First-principles data

Within PBE, the Cu3BrI2(100) surface in Imm2, No. 44 (6.3 Å thin film) is found to have a conduction band minimum below the vacuum level of 3.93 eV.
Within PBEsol, the BC2N(110) surface in P2221, No. 17 (7.7 Å thin film) is found to have a conduction band minimum below the vacuum level of 4.69 eV.
the In2CuAgS4(100) surface in I-4, No. 82 (14.0 Å thin film) was studied in PBE+D3(BJ), where its conduction band minimum below the vacuum level equals 4.12 eV.
The (110) surface of rock-salt ScN in Fm-3m (16.0 Å film) was studied in r2SCAN, where its conduction band minimum below the vacuum level equals 3.02 eV.
the zirconium disulphide(001) surface in P21/c, No. 14 (6.2 Å thin film) was studied in PBE, where its conduction band minimum below the vacuum level equals 5.12 eV.
The V_Te (q = 0) defect (next to 3 Al) in a sheet of Al3Ga2InTe6 (simulation box of 36 atoms) was studied in LDA (remark: doubtful), where its conduction band minimum below the vacuum level equals 4.63 eV.
The Ga_Te (q = 0) defect in a sheet of gallium monotelluride (simulation box of 36 atoms) was studied in HSEsol (remark: doubtful: the step to a band edge, which was taken from another method's bands, may not hold here), where its conduction band minimum below the vacuum level equals 5.00 eV.
Within PBE, the hafnium(IV) silicate(001) surface in P21/c, No. 14 (7.5 Å thin film) is found to have a conduction band minimum below the vacuum level of 2.59 eV.